According to r2SCAN+rVV10, SrPb4Te5 (I4/m) has a magnetization M of 0.0 μ_B/atom.